Simulation summary

MoRu₂Ir₂Al₄ (P3m1), +3% [0001] uniaxial strain
functional: DFT-r2SCAN
a-axis lattice constant: 4.038 Å
unit-cell edge length c: 10.79 Å
crystallographic density D_x: 8.614 g/cm³
mean nearest-neighbour distance: 2.492 Å
d_min(Mo–first shell): 2.489 Å
maximum first-shell Mo–neighbour separation r_max: 2.702 Å

CaSrZr₂O₆ (P4/mmm)
functional: DFT (LDA)
ΔE_f: -3.68 eV/atom